Formula & System & Theory & Remark & Solute-to-nearest-O distance for the Si solute [angstrom] & Solute-to-nearest-Cu distance for the Si solute [angstrom] & Bader charge of solute Si [e] & V$_{Voronoi}$ of the Si solute [Å3] \\
\hline
Si at the Cu/SiO$_2$ coincidence phase boundary, (111) plane of Cu against the O-terminated (0001) plane of α-quartz SiO$_2$ & most favorable segregation site, 1 solute per 0.66 nm², supercell with 4:1 surface cells, rotation angle 0°, in-plane strains in SiO$_2$ of 2.8% and 2.8% & DFT-r2SCAN & an idealized interface, with no sites tried inside the SiO2 & 1.62 & 2.24 & 2.00 & 11.4 \\